When Hg on Al's site in α-Al2O3 in R-3c (charge -1) is calculated with DFT (r2SCAN), the mean Bader charge on 3 O atoms at 4.2 Å from the defect centre is -1.66 e and the Bader charge of one O atom 4.3 Å from the defect center is -1.67 e.
We ran r2SCAN on r2SCAN+rVV10 geometries on an O atom (in AlClHO; bonded to H and Al; accepting an H bond from O) of the adsorbed product of the step O-AlCl2* + H2O → O-AlCl(OH)* + HCl (earlier: AlCl3 monomer binds at O-H and loses Cl as HCl) on α-cristobalite SiO2(101) surface with 4.9 single silanol groups per nm² (coverage 0.61 per nm²) (remark: the product may have lower forms) and found that its ground-state q_Bader(O) is -1.43 e, its QTAIM charge of O in the presence of the core hole, including the hole's charge is -0.80 e and its core-hole-induced increase in the adsorbate's Bader electron count (overestimates CT) is 0.12.
When a surface O atom (bonded to 3 Ti; accepting an H bond from F; 0.1 Å below the adsorbate-free surface's top heavy atom; one of 2 alike) beside reacted hexafluorobutadiene (split into C4HF5 (with H from the slab, with no bond to the surface) and HF (with H from the slab, with no bond to the surface)) on (111)-oriented TiN with O on every N site of the next growth layer and H attached to one of every three such O atoms (coverage 1.08 per nm²) is calculated with r2SCAN on r2SCAN+rVV10 geometries (remark: an idealized termination; other products may be lower), the ground-state q_Bader(O) is -1.23 e and the QTAIM charge of O in the presence of the core hole, including the hole's charge is -0.81 e.
When Au(i) in monoclinic HfO2 in #14 (charge +1) is calculated with DFT (r2SCAN), the Bader charge of one O atom 2.1 Å from the defect center is -1.15 e, the mean Bader charge on 2 O atoms at 2.2 Å from the defect centre is -1.25 e, the O QTAIM charge (single atom, 2.6 Å from the defect centre, lower-valued of 2 site types there) is -1.35 e, the mean Bader charge on the 2 O atoms in the higher-valued of 2 groups at 2.6 Å from the defect centre is -1.29 e, the mean Bader charge on 2 Hf atoms at 2.7 Å from the defect centre is 2.59 e and the mean Bader charge on 2 Hf atoms at 2.8 Å from the defect centre is 2.62 e.
When a vacancy of O in monoclinic ZrO2 in P21/c (charge +2, on the O site with 3 Zr at 2.05 to 2.16 Å) is calculated with DFT (r2SCAN), the Bader charge of one O atom 2.2 Å from the defect center is -1.38 e, the mean Bader charge on 3 Zr atoms at 2.3 Å from the defect centre is 2.62 e, the Bader charge of one O atom 2.4 Å from the defect center is -1.32 e, the Bader charge of one O atom 2.5 Å from the defect center is -1.32 e, the mean Bader charge on 3 O atoms at 2.7 Å from the defect centre is -1.31 e and the mean Bader charge on 3 O atoms at 3.0 Å from the defect centre is -1.36 e.
We ran r2SCAN on r2SCAN+rVV10 geometries on an O atom (bonded to Ru) of intact adsorbed RuO4 on bare amorphous InGaZnO4 (coverage 0.86 per nm²) (remark: one small patch, and a learned potential made the glass) and found that its ground-state q_Bader(O) is -0.47 e.
When Ga(Mg) in MgO (charge +1) is calculated with DFT (r2SCAN), the mean Bader charge on 6 O atoms at 2.0 Å from the defect centre is -1.59 e, the mean Bader charge on 9 Mg atoms at 3.0 Å from the defect centre is 1.67 e and the mean Bader charge on 2 Mg atoms at 4.2 Å from the defect centre is 1.68 e.
We ran r2SCAN on r2SCAN+rVV10 geometries on an O atom (in C2F3O2; bonded to C, and to Ir of the surface; one of 2 alike) of reacted CF3COOH (split into C2F3O2 (on Ir) and H (on O)) on Ir(111), with a quarter layer of O in fcc hollows (2×2) (coverage 0.98 per nm²) (remark: other products may be lower) and found that its ground-state q_Bader(O) is -1.11 e, its QTAIM charge of O in the presence of the core hole, including the hole's charge is -0.70 e, its core-hole-induced increase in the adsorbate's Bader electron count (overestimates CT) is 0.56 and its highest minus lowest initial-state O 1s core-level shift (CLS) among like atoms is 0.09 eV.
When an O atom (bonded to 3 Ru of the surface) of adsorbed atomic O on clean Ru(0001) (coverage 0.99 per nm²) is calculated with r2SCAN on r2SCAN+rVV10 geometries, the ground-state q_Bader(O) is -0.86 e, the QTAIM charge of O in the presence of the core hole, including the hole's charge is -0.64 e and the core-hole-induced increase in the adsorbate's Bader electron count (overestimates CT) is 0.79.
We ran r2SCAN on r2SCAN+rVV10 geometries on an O atom (bonded to C; 4.1 Å above the adsorbate-free surface's top heavy atom) of intact adsorbed W(CO)6 on clean Si(100)-p(2×2) with buckled dimers (coverage 0.85 per nm²) (remark: at best metastable, as a reacted form is lower) and found that its ground-state q_Bader(O) is -1.12 e.
We ran r2SCAN on r2SCAN+rVV10 geometries on an O atom (in ClMoO2; bonded to Mo) of reacted MoO2Cl2 (split into ClMoO2 (on F, O and Zn) and Cl (on Zn)) on fluorinated wurtzite ZnO(10-10), with 11.9 F per nm² (coverage 0.75 per nm²) (remark: the surface is metastable, as it has a lower form; other products may be lower) and found that its ground-state q_Bader(O) is -0.71 e.